First-principles data

Formula  Space group  Case  Method  Remark  Result
TiMnFe4  P-3m1  (0001) surface  r2SCAN  -  surface energy per unit area 2.39 J/m2
RbB6  Pm-3m  -  r2SCAN  -  modulus of rigidity 119 GPa; Young's modulus of elasticity 277 GPa
monoclinic SF6(311)  -  -  r²SCAN+rVV10  -  surface energy per unit area 0.12 J/m2
Y4In2O9  P21/c  -  r2SCAN  -  volume 14.7 Å^3/atom
SrDy2O4  Pnma  -  r2SCAN  4f moments left out  net spin moment 0.00 Bohr magnetons per atom
Zn5In2Te8(011)  P2  -  r²SCAN+rVV10  -  surface energy per unit area 0.53 J/m2
Mn3Co4Al(116)  I4/mmm  -  r2SCAN  -  surface energy per unit area 2.42 J/m2
LiFeF3  Cmc21  -  HSE06  -  theoretical Eg (direct) 4.24 eV